| Crystal | System | Functional | Remark | Energy change per molecule added on taking the packing density from 3.25 to 3.79 per nm² (negative if energy is released) [eV] | Energy change per molecule added on taking the packing density from 3.79 to 4.55 per nm² (negative if energy is released) [eV] |
|---|---|---|---|---|---|
| uncoated MgO(100) substrate | ordered monolayer of the thiol C12H26S (R-SH → RS* + H*, R = dodecyl, H* on a surface anion) | r2SCAN+rVV10 on rev-vdW-DF2 geometries | not checked against measurements; a small difference, which magnifies errors; at one density or more, protons moved, so the layer isn't quite the equation's product | -0.7 | -2.2 |